First-principles data

Q: What does optB88-vdW give for a free-standing 2D crystal of indium monoselenide?
A: The ionization potential is 6.21 eV.

Q: What does r²SCAN+D3(BJ) give for a sheet of Ga4SeS3 (+1.6% uniaxial strain in its plane, at right angles to a shortest lattice vector) (remark: doubtful)?
A: The ionization potential is 6.39 eV.

Task: estimate the GGA-PBEsol result for a sheet of Hf2TiSe6 (+1% uniaxial strain along a shortest lattice vector).
Answer: ionization potential 5.35 eV

Task: estimate the GGA-PBE result for a free-standing 2D crystal of ScGe2SbS5 (biaxial strain ε∥ = +1%) (remark: doubtful).
Answer: ionization potential 6.49 eV

Task: estimate the GGA-PBEsol result for a free-standing 2D crystal of ordered HfTe0.5Se0.5S (biaxial strain ε∥ = +1%).
Answer: ionization potential 5.52 eV

Task: estimate the LDA result for a free-standing 2D crystal of GeSb2Se2Te2 (remark: doubtful).
Answer: ionization potential 4.59 eV

Q: What does GGA-PBEsol give for a free-standing 2D crystal of gallium(II) telluride (biaxial strain ε∥ = -1%)?
A: The ionization potential is 5.36 eV.

Q: What does r²SCAN give for a sheet of BiSbSeTe2 (+1.5% uniaxial strain in its plane, at right angles to a shortest lattice vector)?
A: The ionization potential is 5.37 eV.

Q: What does r²SCAN give for a free-standing 2D crystal of ordered Hf0.5Zr0.5NBr (εyy = +6%, other strain components zero, y in-plane and ⊥ shortest lattice vector) (remark: doubtful)?
A: The ionization potential is 6.64 eV.

Q: What does GGA-PBEsol give for a sheet of CrMoO6 (remark: doubtful)?
A: The ionization potential is 8.67 eV.

Task: estimate the GGA-PBE result for a sheet of WSe2.
Answer: ionization potential 5.09 eV

Q: What does GGA-PBEsol give for a free-standing 2D crystal of CrOI (remark: not the ground state)?
A: The ionization potential is 4.56 eV.

Task: estimate the HSE result for a sheet of GaSe.
Answer: ionization potential 6.38 eV

Q: What does optB86b-vdW give for a free-standing 2D crystal of ordered In0.5Ga0.5S (biaxial strain ε∥ = -0.5%) (remark: doubtful)?
A: The ionization potential is 6.75 eV.

Q: What does GGA-PBE give for a free-standing 2D crystal of ZnMnPCl (remark: not the ground state; doubtful)?
A: The ionization potential is 4.67 eV.

Q: What does HSE give for a sheet of CdO (remark: doubtful: the step to a band edge, which was taken from another method's bands, may not hold here)?
A: The ionization potential is 5.27 eV.

Q: What does HSE06@PBE give for a sheet of MgAu2SiS4?
A: The ionization potential is 5.94 eV.

Task: estimate the r²SCAN result for a sheet of SnBiSbTe4 (remark: doubtful).
Answer: ionization potential 5.19 eV

Task: estimate the r²SCAN result for a free-standing 2D crystal of ordered Hf0.5Zr0.5TeSe (biaxial strain ε∥ = +1.6%) (remark: doubtful).
Answer: ionization potential 5.01 eV

Task: estimate the GGA-PBE result for a free-standing 2D crystal of GeBiSbTe4 (uniaxial strain of +1% in the sheet plane, transverse to the shortest primitive vector).
Answer: ionization potential 5.03 eV

Task: estimate the HSE06@PBE result for a free-standing 2D crystal of thallium gallium sulfide (lattice parameters set to TlGaSe2 values) (remark: doubtful).
Answer: ionization potential 6.30 eV

Q: What does GGA-PBE give for a free-standing 2D crystal of Mo3S4Te2 (uniaxially strained by +0.8% along a shortest lattice vector) (remark: doubtful)?
A: The ionization potential is 4.80 eV.

Task: estimate the WC result for a free-standing 2D crystal of GaBiTe3 (remark: doubtful).
Answer: ionization potential 4.25 eV

Task: estimate the HSE06@PBE result for a free-standing 2D crystal of germanium monotelluride (biaxial strain ε∥ = -1.5%).
Answer: ionization potential 3.86 eV